InGaAl3As5 in Cm; r2SCAN; orientationally averaged effective hole mass (harmonic average): 0.233 mₑ
SrBiCuS2Te in Cmcm; PBEsol; orientationally averaged effective hole mass (harmonic average): 0.749 mₑ
KSrSb in P6_3/mmc; r2SCAN; orientationally averaged effective hole mass (harmonic average): 0.195 mₑ
MgZnPb6S6Se2 in Imm2; HSEsol; orientationally averaged effective hole mass (harmonic average): 0.143 mₑ
SrPtTeO6 in P312; LDA; orientationally averaged effective hole mass (harmonic average): 3.008 mₑ
AuGaS2 in R-3m; optPBE-vdW; orientationally averaged effective hole mass (harmonic average): 0.576 mₑ
AlIn4GaP4As2 in Cm; r2SCAN; orientationally averaged effective hole mass (harmonic average): 0.176 mₑ; mixing energy relative to In5GaP4As2 and Al5GaP4As2 in the Cm structure: 17.57 meV per atom
TeAsCl in P6_3mc; mBEEF; orientationally averaged effective hole mass (harmonic average): 0.736 mₑ
Y4Se3STe2 in C2; LAK (remark: doubtful); orientationally averaged effective hole mass (harmonic average): 0.438 mₑ
AlGaSeSTe in Cc; WC (remark: doubtful); orientationally averaged effective hole mass (harmonic average): 0.576 mₑ
Na2PtI6 in R-3; LDA; orientationally averaged effective hole mass (harmonic average): 0.583 mₑ
Na2SrCoO4 in I-4; r²SCAN+rVV10 (remark: doubtful); orientationally averaged effective hole mass (harmonic average): 3.265 mₑ
Sr2SbBr in I41/amd; PBEsol; orientationally averaged effective hole mass (harmonic average): 0.346 mₑ; shear modulus (VRH average): 17.49 GPa; modulus of elasticity (Hill average): 43.31 GPa; stiffness matrix element C11: 80.13 GPa; stiffness matrix element C12: 10.39 GPa
ordered Mg0.8Zn0.2Se in I-4m2; BLYP; orientationally averaged effective hole mass (harmonic average): 0.529 mₑ
monoclinic GaTe in C2/m, sheet, 1 layer; GLLB-SC; orientationally averaged effective hole mass (harmonic average): 0.363 mₑ
Cd2Hg4Zn6Te3Se9 in Fmm2; r2SCAN; orientationally averaged effective hole mass (harmonic average): 0.167 mₑ; mixing energy relative to CdHg2Zn3Se6 and CdHg2Zn3Te6 in the Pmm2 structure: 9.748 meV per atom
Sb4O7 in P-1; PBEsol; orientationally averaged effective hole mass (harmonic average): 1.574 mₑ; median of the energy distribution of optical transitions: 6.001 eV
CsCaMnCl6 in C2; HSE12 (remark: doubtful); orientationally averaged effective hole mass (harmonic average): 7.162 mₑ
Cs4BaCaCl4IBr3 in Amm2; r2SCAN (remark: doubtful); orientationally averaged effective hole mass (harmonic average): 2.468 mₑ
BaAgSbSe3 in P2_1/m; HLE17 (remark: doubtful); orientationally averaged effective hole mass (harmonic average): 1.179 mₑ
ordered Si0.75Ge0.25C in Amm2; N12; orientationally averaged effective hole mass (harmonic average): 0.828 mₑ; mixing energy relative to SiC and GeC in the P42/mnm structure: 12.50 meV per atom
Be2ZnHgS4 in Pm; v2-sregTM; orientationally averaged effective hole mass (harmonic average): 0.894 mₑ
SrCa2In2As4 in C2/m; r2SCAN (remark: doubtful); orientationally averaged effective hole mass (harmonic average): 0.290 mₑ
YScGa2O6 in P-3; r2SCAN; orientationally averaged effective hole mass (harmonic average): 1.742 mₑ; mixing energy relative to YGaO3 and ScGaO3 in the P63cm structure: -1.568 meV per atom